Calculated properties

Task: estimate the PBEsol result for a (100) superlattice of anatase TiO2 and SnO2 (2 and 2 cation planes in turn, stress-free) (remark: not checked against measurements).
Answer: energy relative to 0.5 anatase TiO2 + 0.5 rutile SnO2 182.7 meV per formula unit